DFT results

Formula	Space group	System	Theory	Remark	Result
Ag₂SrZn₂	P4/nmm, #129	(1 0 0) surface, 4.5 Å film	HISS	-	calculated E_gap 0.00 eV
Ag₂Al₂Cu	Imm2, #44	(0 1 0) surface, 7.5 Å film	DFT (LDA)	doubtful: it includes the strain energy of another functional's geometry	surface formation energy 1.42 J/m²
breyite (CaSiO3)	P-1	Bi substituting for Ca (site 1 of 3), 1 in 6	SevenNet-0 (machine-learned potential)	-	substitution energy E_sub 5.63 eV
K₂NaNbO₄	I4̄, #82	(1 0 0) surface, 14.3 Å film	DFT-PBEsol	-	electron affinity 2.23 eV